Task: estimate the transition-state theory on optB88-vdW//r²SCAN+rVV10 result for HfI4 adsorbed on a full inhibitor layer of butylphosphonic acid (bound by BuPO3H2 → PC4H10O3* + ½ H2; 5.4 per nm²), less one molecule per cell, on bare W(110) surface (1.48 nm² cell) (remark: not checked against measurements; the reference layer relaxed to a lower form; with estimated vibrations).
Answer: E_a(molecular desorption, 250 °C) in the Arrhenius rate law 0.66 eV, log10 k_des (k_des in s⁻¹) for desorption of the intact molecule at 150 °C 9.9, log10 k_des (k_des in s⁻¹) for desorption of the intact molecule at 250 °C 11.5 and log10 k_des (k_des in s⁻¹) for desorption of the intact molecule at 350 °C 12.5

Q: What does transition-state theory on ωB97M-V//r²SCAN+rVV10 give for bis(tert-butylimido)bis(dimethylamido)molybdenum adsorbed on a full inhibitor layer of butylphosphonic acid (bound by BuPO3H2 + OH* → PC4H10O3* + H2O; 5.4 per nm²), less one molecule per cell, on amorphous Al2O3 with 7.2 OH per 100 Å² of surface (1.11 nm² cell) (remark: not checked against measurements; crowded by its periodic images; one patch of a glass that a learned potential made; the reference layer relaxed to a lower form; the slab has a lower form; with estimated vibrations)?
A: The E_a(molecular desorption, 250 °C) in the Arrhenius rate law is 0.96 eV, the log10 k_des (k_des in s⁻¹) for desorption of the intact molecule at 150 °C is 8.2, the log10 k_des (k_des in s⁻¹) for desorption of the intact molecule at 250 °C is 10.5 and the log10 k_des (k_des in s⁻¹) for desorption of the intact molecule at 350 °C is 11.9.

Task: estimate the transition-state theory on r²SCAN+rVV10 result for bis(ethylcyclopentadienyl)ruthenium adsorbed on a full inhibitor layer of benzotriazole (bound by benzotriazole + NH2* → C6H4N3* + NH3; 3.4 per nm²), less one molecule per cell, on amorphous Si3N4 with 4.3 NH2 and 4.3 NH per nm² (1.16 nm² cell) (remark: not checked against measurements; one patch of a glass that a learned potential made; the slab has a lower form; with estimated vibrations).
Answer: E_a(molecular desorption, 250 °C) in the Arrhenius rate law 0.98 eV, base-10 logarithm of the Arrhenius A factor for non-dissociative desorption in s⁻¹ at 250 °C 18.2, log10 k_des (k_des in s⁻¹) for desorption of the intact molecule at 150 °C 6.5, log10 k_des (k_des in s⁻¹) for desorption of the intact molecule at 250 °C 8.8 and log10 k_des (k_des in s⁻¹) for desorption of the intact molecule at 350 °C 10.3

Q: What does transition-state theory on optB88-vdW//r²SCAN+rVV10 give for bis(ethylcyclopentadienyl)ruthenium adsorbed on a full inhibitor layer of (dimethylamino)trimethylsilane (bound by SiMe3(NMe2) + H* → SiC3H9* + C2H7N; 0.7 per nm²) on methylated a-SiO2 (SiOCH model) with 2.8 Si-CH3 and 1.4 OH per nm² (1.45 nm² cell) (remark: not checked against measurements; one patch of a glass that a learned potential made; the slab may have a lower form; with estimated vibrations)?
A: The E_a(molecular desorption, 250 °C) in the Arrhenius rate law is 0.87 eV, the log10 k_des (k_des in s⁻¹) for desorption of the intact molecule at 150 °C is 7.9, the log10 k_des (k_des in s⁻¹) for desorption of the intact molecule at 250 °C is 9.9 and the log10 k_des (k_des in s⁻¹) for desorption of the intact molecule at 350 °C is 11.2.

Q: What does transition-state theory on ωB97M-V//r²SCAN+rVV10 give for tetrakis(dimethylamido)hafnium adsorbed on a full inhibitor layer of bis(dimethylamino)dimethylsilane (bound by SiMe2(NMe2)2 + H* → SiC4H12N* + C2H7N; 1.7 per nm²), less one molecule per cell, on amorphous HfO2 with 6.7 OH per nm² (1.19 nm² cell) (remark: not checked against measurements; one patch of a glass that a learned potential made; with estimated vibrations)?
A: The E_a(molecular desorption, 250 °C) in the Arrhenius rate law is 1.38 eV, the log10 k_des (k_des in s⁻¹) for desorption of the intact molecule at 150 °C is 2.7, the log10 k_des (k_des in s⁻¹) for desorption of the intact molecule at 250 °C is 5.8 and the log10 k_des (k_des in s⁻¹) for desorption of the intact molecule at 350 °C is 7.9.

Task: estimate the transition-state theory on rev-vdW-DF2//r²SCAN+rVV10 result for Hf(NO3)4 adsorbed on a full inhibitor layer of butanethiol (bound by BuSH → C4H9S* + ½ H2; 5.7 per nm²) on bare Ru(0001) surface (1.57 nm² cell) (remark: not checked against measurements; the adsorbed precursor is ionized, so this holds only at about one per cell; with estimated vibrations).
Answer: E_a(molecular desorption, 250 °C) in the Arrhenius rate law 0.68 eV, log10 k_des (k_des in s⁻¹) for desorption of the intact molecule at 150 °C 9.5, log10 k_des (k_des in s⁻¹) for desorption of the intact molecule at 250 °C 11.1 and log10 k_des (k_des in s⁻¹) for desorption of the intact molecule at 350 °C 12.1

Q: What does transition-state theory on rev-vdW-DF2//r²SCAN+rVV10 give for MoO2Cl2 adsorbed on a full inhibitor layer of bis(dimethylamino)dimethylsilane (bound by SiMe2(NMe2)2 → SiC4H12N* + C2H6N*; 1.1 per nm²), less one molecule per cell, on TiN(100) (clean surface) (1.78 nm² cell) (remark: not checked against measurements; its electronic state is in doubt; with estimated vibrations)?
A: The E_a(molecular desorption, 400 °C) in the Arrhenius rate law is 4.34 eV, the log10 k_des (k_des in s⁻¹) for desorption of the intact molecule at 250 °C is -22.8, the log10 k_des (k_des in s⁻¹) for desorption of the intact molecule at 400 °C is -13.4 and the log10 k_des (k_des in s⁻¹) for desorption of the intact molecule at 550 °C is -7.5.

Task: estimate the transition-state theory on optB88-vdW//r²SCAN+rVV10 result for bis(acetylacetonato)dioxomolybdenum adsorbed on bare Mo(110) surface (1.54 nm² cell) (remark: not checked against measurements; the adsorbed molecule has a nearly broken bond).
Answer: E_a(molecular desorption, 250 °C) in the Arrhenius rate law 5.70 eV, log10 k_des (k_des in s⁻¹) for desorption of the intact molecule at 150 °C -45.5, log10 k_des (k_des in s⁻¹) for desorption of the intact molecule at 250 °C -32.5, log10 k_des (k_des in s⁻¹) for desorption of the intact molecule at 350 °C -23.7 and log10 k_des (k_des in s⁻¹) for desorption of the intact molecule at 450 °C -17.3